DFT results

Task: estimate the r2SCAN meta-GGA result for Cd solute in palladium silicide (Pd₂Si) [P6̄2m, no. 189] (rich limits set by the pure elements or spontaneous vacancies, ignoring other compounds) (remark: this method missed its lab check).
Answer: Pd-rich equilibrium activation enthalpy of diffusion via V_Pd, with its most stable site as the zero of energy 4.89 eV and equilibrium activation energy for diffusion by the Pd vacancy mechanism, relative to its most stable site (Si-rich limit) 1.68 eV